Simulation summary

## Rb2LiNp2Se6 in C2/m
r2SCAN+rVV10 results
conduction-band effective mass along b: 1.9 m_0
conduction-band effective mass along a: 3.1 m_0

## Ca5Ge2P in Pbam
r2SCAN results
plasma energy ħω_p: 2.65 eV
root-mean-square Fermi velocity: 7.41 ×10⁵ m/s
product of resistivity and mean free path: 52.1 ×10⁻¹⁶ Ω m²
lowest plasma frequency ω_p: 0.15 eV
largest intraband plasma frequency: 4.58 eV
best-axis ρλ: 17.4 ×10⁻¹⁶ Ω m²